First-principles data

We ran PBEsol ΔSCF on r²SCAN+rVV10 geometries on a surface Ni atom (bonded to 4 Si, and to Mo of the adsorbate; 0.1 Å below the adsorbate-free surface's top heavy atom) beside reacted MoF6 (split into F4Mo (on Ni and Si) and 2 × F (on Si)) on bare NiSi (010) substrate (Pnma axes, b < a, c) (surface coverage 0.89 nm⁻²) (remark: its lab check passed, but had no case like this; the thin slab distorts; the surface is metastable, as it has a lower form; other products may be lower) and found that its XPS chemical shift of Ni 2p3/2 from the substrate component is -0.81 eV.